Computed values

Task: estimate the r2SCAN result for Ba substituting for Sr in Sr3Rh2Zn (R-3c) (1 in 12).
Answer: length of lattice vector a 8.801 Å, c lattice constant 14.94 Å, average nearest-neighbor distance at the 6-coordinate dopant site 3.223 Å and relative change in volume per atom 0.845 %

Q: What does r2SCAN give for S substituting for N (site 1 of 2) in Sc4GaN3 (P63/mmc) (16.7% S)?
A: The length of lattice vector a is 3.249 Å, the c lattice constant is 25.01 Å, the average nearest-neighbor distance at the 6-coordinate dopant site is 2.574 Å and the relative change in volume per atom is 5.598 %.

Q: What does r2SCAN give for hexagonal Ca3PtAl3Sn2 (P-62m)?
A: The length of lattice vector a is 7.278 Å, the c lattice constant is 4.420 Å, the calculated density is 5.190 g cm⁻³, the mean nearest-neighbor separation is 2.857 Å and the smallest interatomic separation is 2.725 Å.

Q: What does r2SCAN give for an Al-for-Fe substitution (AlFe) (site 1 of 3) in orthorhombic Fe3PtPdNi11 (Pmm2) (substitution level 1/6)?
A: The length of lattice vector a is 3.573 Å, the b-axis lattice constant is 7.158 Å, the c lattice constant is 7.157 Å, the average nearest-neighbor distance at the 12-coordinate dopant site is 2.553 Å and the relative change in volume per atom is 0.113 %.

Q: What does r2SCAN give for cubic Y6In2C (Fm-3m)?
A: The length of lattice vector a is 9.811 Å, the calculated density is 5.451 g cm⁻³, the mean nearest-neighbor separation is 2.639 Å and the smallest interatomic separation is 2.402 Å.

Q: What does r2SCAN give for tetragonal Ta4FeP (P4/mcc)?
A: The length of lattice vector a is 6.077 Å and the c lattice constant is 5.064 Å.
As measured, Ta4FeP (P4/mcc) has a = 6.101, c = 5.006 Å (Nb4CoSi type, X-ray diffraction).

Q: What does PBEsol give for monoclinic In3Al3N5P (Cm)?
A: The length of lattice vector a is 12.80 Å, the b-axis lattice constant is 3.407 Å and the c lattice constant is 8.206 Å.

Task: estimate the r2SCAN result for orthorhombic Ta3Mo (Imma).
Answer: length of lattice vector a 3.258 Å, b-axis lattice constant 4.592 Å, c lattice constant 18.57 Å, calculated density 15.28 g cm⁻³, mean nearest-neighbor separation 2.796 Å and smallest interatomic separation 2.743 Å

Q: What does PBEsol give for a (110) film of PdAu8 (about 12 Å thick ({100} on the underlying cubic axes))?
A: The length of lattice vector a is 4.073 Å, the b-axis lattice constant is 12.15 Å, the mean nearest-neighbor separation is 2.827 Å and the thickness excluding van der Waals radii is 10.04 Å.

Q: What does r2SCAN+D3(BJ) give for Hf2TaS3Se3 (P3m1)?
A: The length of lattice vector a is 3.604 Å and the c lattice constant is 18.16 Å.

Task: estimate the r2SCAN result for a P-for-Sn substitution (PSn) in cubic antiperovskite Ba3SnO (substitution level 1/7).
Answer: length of lattice vector a 5.441 Å, average nearest-neighbor distance at the 12-coordinate dopant site 3.821 Å and relative change in volume per atom -1.488 %

Task: estimate the PBEsol result for monoclinic Sr2IrGa2 (C2/m).
Answer: length of lattice vector a 11.52 Å, b-axis lattice constant 4.344 Å, c lattice constant 11.13 Å, calculated density 6.781 g cm⁻³, mean nearest-neighbor separation 2.788 Å and interaxial angle β in the conventional cell 116.9 °

Q: What does HSE06 give for monoclinic MgZn4Se4Te (Cm)?
A: The length of lattice vector a is 13.72 Å, the b-axis lattice constant is 4.132 Å, the c lattice constant is 10.12 Å, the calculated density is 4.860 g cm⁻³, the mean nearest-neighbor separation is 2.494 Å and the interaxial angle β in the conventional cell is 119.7 °.

Q: What does r2SCAN give for orthorhombic MoRhP (Pnma)?
A: The length of lattice vector a is 5.948 Å, the b-axis lattice constant is 3.918 Å and the c lattice constant is 6.978 Å.

Q: What does r2SCAN give for Ag substituting for Sn in Ca2SnTe3 (C2/m) (1 in 5)?
A: The length of lattice vector a is 7.755 Å, the b-axis lattice constant is 13.57 Å, the c lattice constant is 4.502 Å, the average nearest-neighbor distance at the 6-coordinate dopant site is 3.149 Å and the relative change in volume per atom is -1.731 %.

Task: estimate the r2SCAN+D3(BJ) result for Hf substituting for Ti in 1T-TiS2 (P-3m1) (1 in 9).
Answer: length of lattice vector a 3.432 Å, c lattice constant 5.719 Å, average nearest-neighbor distance at the 6-coordinate dopant site 2.504 Å and relative change in volume per atom 2.046 %

Q: What does r2SCAN give for tetragonal NbSiSb (P4/nmm)?
A: The length of lattice vector a is 3.655 Å and the c lattice constant is 8.214 Å.

Q: What does r2SCAN give for a Ta-for-Ti substitution (TaTi) in B11 TiCu (substitution level 1/16)?
A: The length of lattice vector a is 3.105 Å, the c lattice constant is 5.871 Å, the average nearest-neighbor distance at the 14-coordinate dopant site is 2.862 Å and the relative change in volume per atom is 0.325 %.

Task: estimate the r2SCAN result for an Ir-for-Ni substitution (IrNi) (site 2 of 7) in monoclinic PdNi7Ge4 (Pm) (substitution level 1/14).
Answer: length of lattice vector a 5.189 Å, b-axis lattice constant 3.820 Å, c lattice constant 7.408 Å, average nearest-neighbor distance at the 13-coordinate dopant site 2.655 Å and relative change in volume per atom 1.718 %

Task: estimate the r2SCAN result for monoclinic Sr2LaSbO6 (P21/c).
Answer: length of lattice vector a 5.907 Å, b-axis lattice constant 6.055 Å and c lattice constant 10.27 Å

Task: estimate the r2SCAN result for monoclinic Ir2Sn3 (C2/c).
Answer: length of lattice vector a 11.91 Å, b-axis lattice constant 6.098 Å, c lattice constant 7.202 Å, calculated density 11.30 g cm⁻³, mean nearest-neighbor separation 2.613 Å and interaxial angle β in the conventional cell 123.7 °

Task: estimate the r2SCAN result for Ni substituting for Al in Au5Ag5Al2 (C2/m) (1 in 6).
Answer: length of lattice vector a 12.50 Å, b-axis lattice constant 4.253 Å, c lattice constant 8.636 Å, average nearest-neighbor distance at the 10-coordinate dopant site 2.764 Å and relative change in volume per atom -1.158 %

Q: What does r2SCAN give for a Co-for-Si substitution (CoSi) (site 2 of 2) in tetragonal YSi3 (I4/mmm) (substitution level 1/24)?
A: The length of lattice vector a is 7.209 Å, the c lattice constant is 10.76 Å, the average nearest-neighbor distance at the 5-coordinate dopant site is 2.355 Å and the relative change in volume per atom is -0.967 %.

Q: What does r2SCAN give for a Ru-for-Si substitution (RuSi) in hexagonal tungsten disilicide (P6222) (16.7% Ru doping)?
A: The length of lattice vector a is 4.648 Å, the c lattice constant is 6.591 Å, the average nearest-neighbor distance at the 10-coordinate dopant site is 2.652 Å and the relative change in volume per atom is 2.889 %.

Task: estimate the r2SCAN result for hexagonal Lu5Tl3 (P63/mcm).
Answer: length of lattice vector a 8.773 Å and c lattice constant 6.441 Å

Q: What does r2SCAN give for Br substituting for S in V5S4 (I4/m) (1 in 12)?
A: The length of lattice vector a is 8.964 Å, the c lattice constant is 3.186 Å, the average nearest-neighbor distance at the 6-coordinate dopant site is 2.559 Å and the relative change in volume per atom is 1.365 %.

Q: What does PBEsol give for Si substituting for O in NiO (R-3m) (1 in 32)?
A: The length of lattice vector a is 2.941 Å, the c lattice constant is 7.107 Å, the average nearest-neighbor distance at the 6-coordinate dopant site is 2.113 Å and the relative change in volume per atom is 1.495 %.

Task: estimate the r2SCAN result for Ge substituting for As (site 1 of 2) in In2Ga2PAs3 (C2) (1 in 12).
Answer: length of lattice vector a 13.01 Å, b-axis lattice constant 5.833 Å, c lattice constant 5.833 Å, average nearest-neighbor distance at the 4-coordinate dopant site 2.525 Å and relative change in volume per atom 0.114 %

Task: estimate the r2SCAN result for SiGe (Pmmn).
Answer: length of lattice vector a 3.907 Å, b-axis lattice constant 6.460 Å and c lattice constant 6.772 Å

Q: What does r2SCAN give for Sc5Te8 (C2/m)?
A: The length of lattice vector a is 13.66 Å, the b-axis lattice constant is 8.262 Å and the c lattice constant is 9.793 Å.

Task: estimate the r2SCAN result for a Rh-for-Pd substitution (RhPd) in tetragonal Ca2PdH4 (I4/mmm) (substitution level 1/5).
Answer: length of lattice vector a 3.528 Å, c lattice constant 13.89 Å, average nearest-neighbor distance at the 2-coordinate dopant site 1.674 Å and relative change in volume per atom -0.707 %

Q: What does PBEsol give for a Pt-for-Ni substitution (PtNi) in hexagonal MoNi2 (P6/mmm) (substitution level 1/24)?
A: The length of lattice vector a is 4.069 Å, the c lattice constant is 2.512 Å, the average nearest-neighbor distance at the 11-coordinate dopant site is 2.600 Å and the relative change in volume per atom is 1.252 %.